(101)-oriented alpha-cristobalite SiO2 with 4.9 Q3 Si-OH surface sites per nm², band of the bend of OH bonded to Si (the lower in wavenumber of 2 such; 2 modes per cell) at the reacting site before the step O-Ru(C5H5)* + HCOOH → O-Ru(O2CH)* + CpH (earlier: RuCp2 binds at O-H and loses Cp as CpH), 1.6 nm² supercell by GGA-PBEsol (remark: not checked against measurements) => infrared intensity (per cell, field normal to the surface) 18 km/mol